Computed values

| Crystal | System | Theory | Remark | Result |
|---|---|---|---|---|
| SiO2(101) (α-cristobalite) with a surface hydroxyl density of 4.9 nm⁻² in the form of single silanols | etch step (*NH)(*O)2SiF + HCl(g) → (*O)2SiClF···*NH2 (HCl adding across the Si-N back bond; NH in place of one of the site's O neighbours), 1.63 nm² cell | r²SCAN+rVV10 | - | ΔZPE of activation from the adsorbed state 0.11 eV; ZPE correction to E_TS (referenced to separated reactants) 0.16 eV; ZPE correction to the adsorption energy before reaction 0.05 eV; ΔZPE of reaction (separated reactants → product) 0.19 eV |
| bare Ge(001)-2×1 surface | reaction SiH4(g) → SiH3* + H* (dissociative adsorption; SiH3 goes to the P atom and H to the Ge atom) at the two atoms of one dimer (bare Ge and bare P), 2.56 nm² cell | r²SCAN+rVV10 | - | zero-point vibrational energy (ZPVE) correction to the barrier height, measured from the adsorbed state -0.02 eV; zero-point vibrational energy (ZPVE) correction to the TS energy, relative to the separated reactants 0.01 eV; ZPE correction to the adsorption energy of the unreacted adsorbed state 0.03 eV; ΔZPE of reaction (separated reactants → product) 0.05 eV |
| Si(100)-(2×1) passivated with one H per dimer atom (two per dimer) | etch step (*Ge)(*Si)(*SiH)SiF + HF(g) → (*Ge)(*SiH)SiF2 + *SiH (HF breaking the Si-Si back bond; Ge in place of one of the site's Si neighbours), 1.18 nm² cell | r²SCAN+rVV10 | - | ΔZPE of activation from the adsorbed state -0.12 eV; ZPE correction to E_TS (referenced to separated reactants) -0.05 eV; ZPE correction to the adsorption energy before reaction 0.07 eV; ΔZPE of reaction (separated reactants → product) 0.02 eV |
| clean GaN (10-10) | reaction NH2N(CH3)2(g) → NH2* + N(CH3)2* (dissociative adsorption; NH2 goes to the N atom and N(CH3)2 to the Ga atom) at two top atoms that surface each other across a trough (bare Ga and bare N), 1.32 nm² cell | r²SCAN+rVV10 | - | zero-point vibrational energy (ZPVE) correction to the barrier height, measured from the adsorbed state -0.17 eV; zero-point vibrational energy (ZPVE) correction to the TS energy, relative to the separated reactants -0.06 eV; ZPE correction to the adsorption energy of the unreacted adsorbed state 0.11 eV; ΔZPE of reaction (separated reactants → product) 0.01 eV |
| RuAl(110) with 4.0 Cl per nm² on its terrace | etch step *AlCl2 + *Cl → AlCl3(g) (the Al is an adatom, and takes Cl from the terrace), 1.00 nm² cell | r²SCAN+rVV10 | its electronic state is in doubt; r2SCAN+rVV10's magnetism here may be an artefact | zero-point correction to the activation barrier -0.01 eV; zero-point correction to the reaction energy to the separated products -0.03 eV |
| clean IrO2(110) surface | etch step Cl2(g) → 2 Cl (each on 1 Ir) (Cl2 breaking its Cl-Cl bond), 1.20 nm² cell | r²SCAN+rVV10 | the saddle may be that of another motion | ΔZPE of activation from the adsorbed state 0.00 eV; ZPE correction to E_TS (referenced to separated reactants) 0.03 eV |
| 4H-SiC(0001) surface with each topmost Si atom terminated by one H atom | etch step (*C)3SiH + CF3(g) → (*C)3Si• + CHF3(g) (CF3• taking H), 0.98 nm² cell | r²SCAN+rVV10 | on the hexagonally stacked one of this polytype's two terraces | ZPE correction to E_a (adsorbed state → TS) -0.09 eV; zero-point vibrational energy (ZPVE) contribution to the transition state energy relative to isolated reactants -0.08 eV; zero-point energy correction to the adsorption energy prior to reaction 0.01 eV; zero-point contribution to ΔE_rxn from separated reactants to separated products 0.11 eV |
| clean Si(001)-2×1, with one P atom in the nearest like top site that isn't bonded to the site | reaction SiH4(g) → SiH3* + H* (dissociative adsorption) at the two atoms of one dimer (bare Si and bare Si), 2.36 nm² cell | r²SCAN+rVV10 | - | zero-point vibrational energy (ZPVE) correction to the barrier height, measured from the adsorbed state -0.02 eV; zero-point vibrational energy (ZPVE) correction to the TS energy, relative to the separated reactants 0.02 eV; ZPE correction to the adsorption energy of the unreacted adsorbed state 0.04 eV; ΔZPE of reaction (separated reactants → product) 0.06 eV |